First-principles data

compound; space group; case; functional; remark; result
gaseous Sc(NHMe)3; -; name: tris(methylamido)scandium; ωB97M-V//ωB97X-D3(BJ); not checked against measurements; "vertical ionisation energy (VIE) 8.14 eV; adiabatic IE 7.56 eV"
wurtzite GaN; P63mc; interstitial Ir, charge 0, spin 1/2, about Cs symmetry; HSE; -; "net unpaired spin on all gallium atoms combined 0.02 electrons; net unpaired spin on all iridium atoms combined 0.52 electrons; net unpaired spin on all nitrogen atoms combined 0.46 electrons"
zinc-blende SiGe; -; vacancy–P complex (V_Ge–P_Ge), atomically ordered alloy, net magnetization 0 μB/cell (q = +1), 1 μB/cell (q = 0), metastable structure at q = 0; HISS + one-dimensional multiphonon theory with HSE06 coupling; "the same atoms are lower as another defect; such values missed their lab check badly, and real capture can be far faster"; σ_p(T = 300 K) for direct multiphonon capture of a hole at a defect of charge 0 8.4e-14 cm²
amorphous ternary oxide containing indium and gallium in a mole ratio of 2 to 1; -; "O atom (bonded to 3 In; 3.01 Å from the defect) at an O vacancy with one H 2.6 Å away (charge -1; as H on metal; the missing O was bonded to 3 In and 1 Ga; the metals nearest to the vacant site are In at 1.7 Å, Ga at 2.2 Å, In at 2.2 Å, Ga at 2.5 Å and Ga at 3.5 Å)"; HSE06 on r2SCAN geometries; "such values missed their lab check; a learned potential made the glass; metals trap two of the electrons, and in HSE06 such forms are almost never as stable as charge +1"; ¹⁷O quadrupole coupling constant (C_Q) 3.68 MHz
cubic ScAl; Pm-3m; free-standing (110) slab, 0.95 nm thick,, number of atomic layers N = 4; r²SCAN; -; N(E_F) 0.531 states/(eV atom)
amorphous ternary oxide containing gallium and zinc in a mole ratio of 2 to 1; -; Ga atom (bonded to 4 O at 1.81 to 1.87 Å) (the 3rd highest in coupling of 4 such), sample 6, generated by quenching, no defect introduced; HSE06 on r2SCAN geometries; "such values missed their lab check; a learned potential made the glass"; C_Q(⁷¹Ga) -14.1 MHz
Ti diffusion along the coincidence interface of Cu(111) with N-terminated WC-type TaN(0001); -; matched at 4:3 surface cells, rotated by 30°, TaN strained by -0.6% and -0.6%; r²SCAN; "this method missed its lab check; an idealized interface; may depend on the cell's width"; energy of the Ti interstitial/interstitialcy relative to the lowest-energy Ti configuration there 2.83 eV
orthorhombic HfO2; Pca2_1; Zr–Ti complex (Zr_Hf–Ti_Hf), charge -2, spin 1, about C1 symmetry, nucleus: O with 3 Hf at 2.11 to 2.17 Å and 1 Ti at 2.19 Å, 2.19 Å from the atom with the most spin; HSE; the electron may be partly the host's own; "¹⁷O principal hyperfine coupling constant (smallest in magnitude) 1.41 MHz; ¹⁷O A-tensor eigenvalue of intermediate magnitude 1.98 MHz; largest-magnitude principal value of the ¹⁷O hyperfine tensor 3.17 MHz; core-polarization contribution to the ¹⁷O isotropic hyperfine coupling constant 0.26 MHz"